Simulation summary

We ran DFT-PBE on rhombohedral Al5P3As2 in R3m, rhombohedral (remark: without LO-TO splitting) and found that its ω_max(Γ) is 452 cm⁻¹.
We ran DFT-PBEsol on HfSnO4 in Cmmm (+1.5% shear strain between [010] and [001]) (remark: without LO-TO splitting) and found that its ω_max(Γ) is 762 cm⁻¹.
We ran DFT-PBE on orthorhombic Sn2GeSiO8 in Cmmm, orthorhombic (remark: without LO-TO splitting) and found that its ω_max(Γ) is 774 cm⁻¹.
When rhombohedral Bi3Sb5 in R3m, rhombohedral is calculated with MACE-MPA-0+D3(BJ) (machine-learned potential) (remark: without LO-TO splitting), the ω_max(Γ) is 133 cm⁻¹.